Crystal  Case  Functional  Remark  Result
SiMe3Cl adsorbed on bare Si(100), with buckled dimers (p(2×2))  associative (non-dissociative) adsorption at 0.85 nm⁻²  r2SCAN+rVV10  at best metastable, as a reacted form is lower in r2SCAN+rVV10  shortest adsorbate–surface Cl–Si distance 2.44 Å; largest Si-Cl bond length change upon adsorption 0.084 Å; largest Si-C bond length change upon adsorption -0.012 Å
MoOCl4 adsorbed on Si-terminated tetragonal MoSi2(112) precovered with 12.1 O per nm²  1.24 nm² cell  rev-vdW-DF2  the surface itself rearranges; an adsorbed state may be short-lived; it may split as it lands; the layer has a lower arrangement that the search missed; may include a further rebuilding of the surface  shortest Cl-Si distance (adsorbate Cl, surface Si) 2.23 Å; shortest O-Si distance (adsorbate O, surface Si) 1.69 Å; d_max(Mo-Cl) within the adsorbate 2.62 Å; length of the Mo–O bond in the adsorbed state 1.82 Å